First-principles data

crystal  system  theory  remark  result
an isolated pair of neutral As and Sb atoms  lowest electronic state found, head-on collision, by centre-of-mass energy  scalar-relativistic MP2  not checked against measurements  classical turning point at 1 eV 1.843 Å; classical turning point at 3 eV 1.773 Å; classical turning point at 10 eV 1.624 Å; classical turning point at 30 eV 1.414 Å; classical turning point at 100 eV 1.140 Å; classical turning point at 300 eV 0.904 Å
isolated neutral Mg–Te atom pair  lowest electronic state found, head-on collision, by centre-of-mass energy  scalar-relativistic LDA  not checked against measurements  classical turning point at 1000 eV 0.530 Å